First-principles data

Q: What does PBE give for Mn3Co3Ga2N2 [Pmmm] (remark: doubtful: it includes the strain energy of another functional's geometry)?
A: The formation energy per atom is -0.2 eV per atom.

Task: estimate the AM05 result for Mo5As4 [I4/m].
Answer: formation energy per atom -0.3 eV per atom